Formula	Symmetry	System	Theory	Remark	Result
the reaction HCHO* → HCO* + H* on Ru(0001) precovered with 2.9 PF3 per nm²	-	1.02 nm² cell	r2SCAN+rVV10//rev-vdW-DF2	the same calculation in rev-vdW-DF2 missed its lab check on clean surfaces' barriers	activation energy from the adsorbed reactant 0.15 eV; activation energy of the reverse reaction from the separately adsorbed products 0.54 eV; ΔE_a,app (covered − clean), with gas-phase reference states 0.01 eV
wurtzite AlN	P63mc	Si on Al's site next to Zn on Al's site, charge +1, spin 1/2, about C1 symmetry, nucleus: Al with 4 N at 1.87 to 1.90 Å, 1.9 Å from the atom with the most spin	DFT-HSE06	-	²⁷Al C_Q 4.83 MHz; asymmetry parameter η 0.52; Voronoi spin population of the atom -0.003 electrons; N_s↑ − N_s↓ in the atom's PAW sphere -0.003 electrons; spin-up minus spin-down p occupation in the atom's PAW sphere -0.004 electrons; integrated d spin density inside the atomic PAW sphere 0.003 electrons
bare TiSi2 (001) substrate (C54 phase)	-	surface Si atom (bonded to 2 Si and 4 Ti, and to Ru of the adsorbate; level with the adsorbate-free surface's top heavy atom) beside intact adsorbed RuCp2, surface coverage 0.64 nm⁻²	RPBE ΔSCF on r2SCAN+rVV10 geometries	its lab check passed, but had no case like this; the thin slab distorts; the surface is metastable, as it has a lower form; partly dissociated, with a bond stretched by over 18%; a bond of the surface opens	binding energy of the Si 2p3/2 photoemission line (zero at the Fermi level, calibrated using one measured line) 99.11 eV; Si 2p3/2 binding energy shift relative to the substrate peak 0.03 eV
4H-SiC	P63mc	As on Si's site next to Be on Si's site, in its lowest form at each charge	DD-r2SCAN	not checked against measurements	lowest eigenvalue of the elastic dipole tensor in charge state 0 (positive for lattice expansion) 0.9 eV; second-largest principal component of the elastic dipole tensor for charge state 0 (positive if the defect expands the lattice) 3.1 eV; largest eigenvalue of the defect force-dipole tensor at charge 0 (positive when the defect expands the lattice) 3.3 eV
W(110) surface with a 1/2 ML (2×1) oxygen overlayer in threefold sites	-	F atom (bonded to 3 W of the surface) of reacted MoF6 (split into F5Mo (on O and W) and F (on W)), surface coverage 0.88 nm⁻²	r2SCAN+rVV10	other products may be lower	length of the shortest bond from fluorine to surface tungsten 2.11 angstrom; d_max(F–W_surf) 2.36 angstrom; z − z(top heavy atom of the adsorbate-free surface) 0.3 angstrom
TaN/o-Hf0.5Zr0.5O2/TaN stack in short circuit ((001)-oriented Pca2_1 film, Ta-terminated (111) electrodes)	-	8 cation planes thick, ordered alloy, rock-salt TaN strained to fit the film, abrupt single-domain model, polarization counted from cubic fluorite, with 1/2 O added and 1/2 H added for each outermost cation at its top interface, polarized away from the top interface	TASK on r2SCAN+rVV10 geometries	not checked against measurements; an electrode reconstructed	out-of-plane electric field E_z inside the film (negative if antiparallel to P) 9.5 MV/cm
alpha-Al2O3	R-3c, No. 167	complex formed by an O vacancy defect and substitutional F on the O site (VO–FO), total spin moment of 0 μB in the +3 charge state and 1 μB in the +2 charge state, with a metastable structure in the +2 charge state	DFT-HSE06	the pair isn't bound at some charges; such values missed their lab check	free-to-bound emission linewidth at 0 K (electron capture in charge state +3) 0.75 eV; emission bandwidth at 0 K for hole capture by a center of charge +2 0.77 eV
vacancy-compensated Mg-substituted B1-AlN (dopant cation fraction 12.5%, 4.17% of N sites empty)	-	stress-free, Al42Mg6N46 SQS supercell, one configuration	HSE06 on r2SCAN+rVV10 geometries	not checked against measurements	ΔE_v relative to wurtzite (anion alignment) 0.51 eV; conduction band minimum relative to that of the wurtzite phase, anion-aligned 0.65 eV